Computed values

| crystal | theory | remark | excess volume per unit area [angstrom] | minimum Al-Al distance [angstrom] | nearest-neighbour Al–Ni spacing (minimum) [angstrom] | minimum Ni-Ni distance [angstrom] |
|---|---|---|---|---|---|---|
| asymmetric 52.2° grain boundary (5 -11 3)/(-5 -9 7) (Σ31) in CsCl-type NiAl | r²SCAN | may depend on the cell's size | 0.34 | 2.56 | 2.30 | 2.44 |